compound, symmetry, case, theory, result, expt.
ZrAu4, I4/m, -, r2SCAN, volume 18.0 Å³ per atom, -
ordered Ga0.8In0.2As, No. 119, -, EV93, computed E_g (direct) 0.681 eV, "Ga0.8In0.2As (alloy, F-43m): band gap = 1.13 eV (film, 300 K, direct; epitaxial single crystal on (100) GaAs, n = 1e17-1e18 cm-3, electroreflectance)"
Rh2MgIn, No. 123, -, PBEsol, Debye temperature from elastic constants 388.7 K, -
Hf2SnSSe5, No. 8, +1% strain applied along the [010] axis, LDA, computed band gap E_g 0.00 eV, -
Pb2MnI6, No. 162, -, r2SCAN+rVV10, calculated density 5.688 g/cm3; average nearest-neighbour interatomic distance 3.000 Å; lattice parameter a 7.714 Å; lattice constant c 6.972 Å; average Pb-site bond length (6 nearest neighbors) 3.218 Å, -
TiRe2Mo, Fm-3m, -, r2SCAN, "density of states within about 0.2 eV of the Fermi energy 0.328 states/eV per atom; Fermi-surface average of v_F 4.337 10⁵ m/s; direction-averaged ω_p 3.943 eV; product of resistivity and electron mean free path, averaged over directions 19.16 10⁻¹⁶ Ω m²", -
TiRhCu4, F-43m, -, LDA, volume 12.0 Å³ per atom, -
GaAl2P2Sb, No. 119, -2.4% strain applied along the [001] axis, r2SCAN, volume 23.0 Å³ per atom, -